Calculated properties

crystal & space group & system & theory & density of states within about 0.4 eV of the Fermi energy [states/eV per atom] \\
\hline
Ge5Si5C2 & P1 & neutral C vacancy (next to 1 Ge and 3 Si), 24-atom cell & GGA-PBEsol & 0.216 \\